With rev-vdW-DF2, we obtain for the elementary step MoO<sub>2</sub>Cl* → MoOCl* + O* on O-covered Mo(110) with 8.0 preadsorbed O atoms per nm² (slab cell with a surface area of 1.12 nm²) (remark: this method missed its lab check on clean surfaces' barriers; the layer rearranges into a higher form than its reference, and a lower one may exist; the barrier may be too high, as the path starts above the reactants' lowest state; the saddle has no imaginary mode on a rigid slab) a barrier height from the adsorbed reactant to the transition state of 0.61 eV. With optB88-vdW//rev-vdW-DF2, we obtain for detachment of CH<sub>3</sub>NC(CH<sub>3</sub>)NCH<sub>2</sub> from the Ru adatom of Ru(CH<sub>3</sub>NC(CH<sub>3</sub>)NCH<sub>2</sub>)* on Ru(0001), with CH<sub>3</sub>NC(CH<sub>3</sub>)NCH<sub>2</sub> remaining on the surface (remark: the same calculation in rev-vdW-DF2 missed its lab check) a barrier height from the adsorbed reactant to the transition state of 0.45 eV.